First-principles data

A15 AlMo3 (Pm-3n, no. 223); rVV10; density of electronic states g(E) within roughly 0.4 eV on either side of the Fermi level: 0.482 states/eV per atom
ordered Mo0.5W0.5Rh3Al2 (I4/mmm, no. 139); r2SCAN; formation energy: -0.81 eV/atom
ZnAg4Au5(110) surface (P4/mmm, no. 123), 8.1 Å thin film; r2SCAN; electron work function: 4.46 eV
SnTaSe2(11-20) surface (P-6m2, no. 187), 6.8 Å thin film; r2SCAN+SOC; surface energy: 0.81 J/m²
Fe5Sb4(110) surface (I4/m, no. 87), 6.5 Å thin film; r2SCAN (remark: doubtful); electron work function: 4.53 eV
InOsO4 (P2_1/c, no. 14); LDA; density of electronic states g(E) within roughly 0.4 eV on either side of the Fermi level: 0.631 states/eV per atom; largest local magnetic moment (spin contribution): 0.001 μB
AuPt2, slab model of the (0001) surface, thickness ≈ 14 Å, indexed as {111} in the underlying cubic cell, Pd substituted for the outermost Pt; r2SCAN+SOC; electron work function: 5.20 eV
MnSrCs2Br6(10-10) surface (P-3m1, no. 164), 6.7 Å thin film; PBEsol; theoretical band gap Eg: 1.89 eV
Mo4VTi7Zr4 (C2/m, no. 12), well-separated dopants; optB88-vdW (remark: doubtful: the cells may differ in a second way, such as a distortion that only some of them made, so their differences needn't come from the stated change); density of electronic states g(E) within roughly 0.4 eV on either side of the Fermi level: 1.375 states/eV per atom
RuTa11(001) surface (Immm, no. 71), 13.7 Å thin film; HSE06 (remark: doubtful: it includes the strain energy of another functional's geometry); surface energy: 2.78 J/m²
TiZnNa2SSe3 (Cm, no. 8); PBEsol; cell volume per atom: 23.8 Å³ per atom
InGaPSb (I212121), S substituting for P, 1 in 8; HSE06; theoretical max. energy gap near EF: 0.806 eV; theoretical energy separation between the highest filled and lowest empty states: 0.000 eV